DFT results

Formula, Symmetry, System, Functional, Remark, Highest-frequency Γ mode without LO–TO splitting [1/cm]
monoclinic La6 N4 O1 S1, "C2/m, #12", -, MACE-MPA-0 (machine-learned potential), without LO-TO splitting, 349
tetragonal Co2 P2 Zr1, "I4/mmm, #139", -, HSE12, without LO-TO splitting, 491
tetragonal K2 Na1 Nb1 O4, "I-4, #82", -, GGA-PBEsol, without LO-TO splitting, 806
ε-Ti2N, P42/mnm, -0.75% uniaxial strain along [110], HSE06, without LO-TO splitting, 665
trigonal Ge1 Si2, "P-3m1, #164", (0001)-plane biaxial strain: -3%, r²SCAN, without LO-TO splitting, 528
Ba4Cu2AsP, P2/m, -, PET-MAD-S 1.6 (machine-learned potential), without LO-TO splitting, 199
tetragonal Ir1 Mg1 Zn2, "P4/mmm, #123", -, HISS, without LO-TO splitting, 325
Ta2V5, I4/mmm, -, GGA-PBEsol, without LO-TO splitting, 270